Computed values

When a S_C center in diamond (C) (charge +1, spin 1/2, about C3v symmetry, nucleus: C with 3 C at 1.52 to 1.54 Å and 1 S at 1.69 Å, 1.69 Å from the atom with the most spin, mean of 3 alike) is calculated with HSE06, the isotropic ¹³C hyperfine coupling constant is 54.7 MHz, the ¹³C anisotropic hyperfine parameter b (A∥ = a + 2b) is 5.24 MHz, the local spin population from Voronoi analysis is 0.053 electrons, the spin-up minus spin-down s occupation in the atom's PAW sphere is 0.007 electrons and the PAW-sphere p spin population of the atom is 0.019 electrons.

We ran r2SCAN on HSE06 geometries on a nearest-neighbor N_C–C_Si pair in 4H-SiC (space group P6_3mc) (4H polytype, charge 0, spin 1/2, on the hexagonal site of C and the quasi-cubic site of Si, about Cs symmetry, nucleus: C with 1 C at 1.57 Å and 3 Si at 1.90 to 1.95 Å, 1.57 Å from the atom with the most spin, mean of 2 alike) (remark: in a test radical the isotropic part was over 25% off the all-electron value) and found that its isotropic ¹³C hyperfine coupling constant is -17.6 MHz and its ¹³C anisotropic hyperfine parameter b (A∥ = a + 2b) is 1.87 MHz.